First-principles data

RPBE//rev-vdW-DF2 gives the reaction WH2Cp2* → WH2(cyclo[CCHCHCHCH])(Cp)* + H* on W(110) (remark: an adsorbate's ring lies on the surface, and has nearly left its metal; it probably has a faster way to split) a barrier height from the adsorbed reactant to the transition state of 0.80 eV.